Silicon on the aluminum site complexed with yttrium on the aluminum site (SiAl–YAl) in 2H-aluminium nitride (charge +1) was studied in r2SCAN (remark: such values missed their lab check), where its N 1s binding energy shift relative to defect-free bulk in the initial-state approximation (single atom 1.2 Å from the defect centre) equals 0.68 eV, its N 1s binding energy shift relative to defect-free bulk in the initial-state approximation (single atom 2.3 Å from the defect centre) equals 1.34 eV, its N 1s binding energy shift relative to defect-free bulk in the initial-state approximation (single atom 2.4 Å from the defect centre) equals 1.25 eV, its initial-state N 1s core-level binding-energy shift relative to the perfect crystal (single atom 2.7 Å from the defect center, lower value of the 2 inequivalent sites at that distance) equals -0.04 eV, its N 1s BE(defective) − BE(pristine), initial state only, single atom, higher-valued of 2 kinds of site at 2.7 Å from the defect centre equals 0.16 eV and its N 1s binding energy shift relative to defect-free bulk in the initial-state approximation (single atom 3.2 Å from the defect centre) equals 1.11 eV.

Within r2SCAN, Ge on Si's site in Si2N2O (Cmc21) (charge -2) (remark: such values missed their lab check; metastable, as the same atoms form a lower defect) is found to have a N 1s binding energy shift relative to defect-free bulk in the initial-state approximation (single atom 3.0 Å from the defect centre) of -1.11 eV, a Si 2p binding-energy shift from the defect-free crystal in the initial-state approximation (average of 2 atoms 3.1 Å from the defect center) of -1.51 eV, a Si 2p binding energy shift relative to defect-free bulk in the initial-state approximation (single atom 3.4 Å from the defect centre) of -2.31 eV, an initial-state N 1s core-level binding-energy shift relative to the perfect crystal (single atom 3.5 Å from the defect center, lower value of the 2 inequivalent sites at that distance) of -1.52 eV, a N 1s BE(defective) − BE(pristine), initial state only, single atom, higher-valued of 2 kinds of site at 3.5 Å from the defect centre of -0.87 eV and a Si 2p binding energy shift relative to defect-free bulk in the initial-state approximation (single atom 3.7 Å from the defect centre) of -2.40 eV.